Simulation summary

Crystal	Method	Remark	Result
Si(001)/Pt2Si interface, with interfacial Te	r2SCAN	-	interfacial energy 0.74 J/m²
cubic LaSn3(100)/tetragonal Zr3GeO8(001) junction	r²SCAN+rVV10	this method failed a lab check: work of separation	interfacial work of separation 1.35 J/m²
Zr2Ni on SiGe(110)	r2SCAN	-	interfacial energy -0.43 J/m²
In0.0625Ga0.9375As0.0625Sb0.9375–InAs heterointerface (substrate: GaSb(001))	HSE06 with spin–orbit coupling	-	ΔEc (InAs relative to In0.0625Ga0.9375As0.0625Sb0.9375) -0.740 eV; ΔEv (In0.0625Ga0.9375As0.0625Sb0.9375 relative to InAs) 0.552 eV; theoretical band gap Eg of In0.0625Ga0.9375As0.0625Sb0.9375 0.451 eV; theoretical band gap Eg of InAs 0.263 eV
MoO3(100) (molybdite type) covered by Pt(111)	r²SCAN+rVV10	this method failed a lab check: a work of adhesion's change between two substrates	interfacial work of separation 0.54 J/m²; metal–substrate work of adhesion Wa (not exceeding 2σ_metal) 0.54 J/m²; equilibrium wetting angle θeq 138 degrees
hexagonal Zr5Ge3(0001) on rhombohedral KYS2(0001)	r²SCAN+rVV10 with HSE06 band edges	this method failed a lab check: a barrier's change between two metals on one substrate	Ec − EF at the interface 1.36 eV; EF − Ev at the interface 1.89 eV
interface between a-Sc0.9Zn0.1O1.45 and GaN	r²SCAN with hybrid band edges	a learned potential made the glass	ΔEv (GaN relative to Sc0.9Zn0.1O1.45) 0.863 eV
tetragonal AlInAs2(001) [zincblende (100)]/orthorhombic LaOS(201) junction	r²SCAN+rVV10	-	interfacial work of separation 0.83 J/m²; shortest interatomic distance across the interface 2.12 Å; interfacial dipole energy 0.92 eV